{"formula": "manganese diboride", "sg": "P6/mmm", "case": "+1.6% isotropic strain within the (0001) plane", "xc": "PET-OMat-S (machine-learned potential)", "strain energy per atom [meV/atom]": 8.835, "⟨σ∥⟩ (tension positive) [GPa]": 11.46}
{"formula": "ordered LiCl₀.₅Br₀.₅", "sg": "P3m1", "case": "+1% isotropic strain within the (0001) plane", "xc": "revPBE+D3(BJ)", "strain energy per atom [meV/atom]": 0.470, "⟨σ∥⟩ (tension positive) [GPa]": 0.366}
{"formula": "TiO2", "sg": "Fd-3m", "case": "+2.25% biaxial strain in the (001) plane", "xc": "GFN1-xTB (tight binding)", "strain energy per atom [meV/atom]": 3.740, "⟨σ∥⟩ (tension positive) [GPa]": 1.256}
{"formula": "ordered In₀.₇₅Ga₀.₂₅As", "sg": "R3m", "case": "+2.4% axial strain in the [0001] direction", "xc": "GGA-PBE", "strain energy per atom [meV/atom]": 4.371, "tension-positive uniaxial stress [GPa]": 2.061}
{"formula": "wurtzite SiGe", "sg": "P63mc", "case": "+2.4% uniaxial strain along [11-20]", "xc": "Tersoff (force field)", "strain energy per atom [meV/atom]": 5.518, "tension-positive uniaxial stress [GPa]": 3.486}
{"formula": "thortveitite-type magnesium pyroarsenate", "case": "-1.6% axial strain in the [100] direction", "xc": "CHGNet 0.3.0 (machine-learned potential)", "strain energy per atom [meV/atom]": 0.905, "tension-positive uniaxial stress [GPa]": -1.643}
{"formula": "VNb₃O₈", "sg": "P2/m", "case": "-1.5% isotropic strain within the (001) plane", "xc": "SevenNet-0 (machine-learned potential)", "strain energy per atom [meV/atom]": 2.441, "⟨σ∥⟩ (tension positive) [GPa]": -2.103}
{"formula": "Ge7Si5", "sg": "Cm", "case": "+1.5% shear strain between [001] and [010]", "xc": "GGA-PBEsol", "strain energy per atom [meV/atom]": 0.759, "shear stress τ [GPa]": 0.748}
{"formula": "MoWS₂Se₂", "sg": "P-6m2", "case": "-4.5% isotropic strain within the (0001) plane", "xc": "LDA", "strain energy per atom [meV/atom]": 70.80, "⟨σ∥⟩ (tension positive) [GPa]": -14.69}
{"formula": "Mn₂Cu₂AsSb", "sg": "P4mm", "case": "-1.2% axial strain in the [001] direction", "xc": "MACE-MPA-0 (machine-learned potential)", "remark": "not the ground state", "strain energy per atom [meV/atom]": 0.623, "tension-positive uniaxial stress [GPa]": -1.026}
{"formula": "Ti₃NbO₈", "sg": "Pmm2", "case": "-2.4% isotropic strain within the (010) plane", "xc": "GGA-PBE", "strain energy per atom [meV/atom]": 12.49, "⟨σ∥⟩ (tension positive) [GPa]": -4.543}
{"formula": "ordered Mg₀.₅Zn₀.₅O", "sg": "C2/m", "case": "+2% strain along the [001] axis, no transverse cell relaxation", "xc": "GGA-PBEsol", "strain energy per atom [meV/atom]": 3.297, "tension-positive uniaxial stress [GPa]": 5.848}
{"formula": "ordered Cd₀.₅Zn₀.₅Cl₂", "case": "2D sheet, +3.6% in-plane biaxial strain", "xc": "GGA-PBE", "strain energy per atom [meV/atom]": 12.74, "mean in-plane stress (σxx + σyy)/2 (negative in compression) [N/m]": 1.473}
{"formula": "27R-silicon carbide", "case": "+4.5% strain along the [0001] axis, no transverse cell relaxation", "xc": "GGA-PBEsol", "strain energy per atom [meV/atom]": 33.18, "tension-positive uniaxial stress [GPa]": 21.99}
{"formula": "tungsten mononitride", "sg": "P6₃/mmc", "case": "-3% isotropic strain within the (0001) plane", "xc": "PET-OMat-S (machine-learned potential)", "strain energy per atom [meV/atom]": 48.07, "⟨σ∥⟩ (tension positive) [GPa]": -26.74}
{"formula": "Ti4VCN4", "sg": "R3m", "case": "-0.5% uniaxial strain along [0001]", "xc": "GFN1-xTB (tight binding)", "strain energy per atom [meV/atom]": 0.101, "tension-positive uniaxial stress [GPa]": -1.444}